Computed values

* Al1 F3, struck F lattice atom, α-AlF3 structure, bonded to 2 Al, 176-atom cell at 0 K: r2SCAN molecular dynamics (remark: not checked against measurements) ⟨Ed⟩ for any residual damage over 6 randomly chosen directions 31.7 eV, Ed,min for any persistent damage (lowest of 12 recoil directions) 15.0 eV, ⟨Ed⟩ (Frenkel pair, not necessarily of the recoiling atom), 6 random directions 31.7 eV, Ed,min for a Frenkel pair of any atom, not just the primary knock-on atom, over 12 directions tried 15.0 eV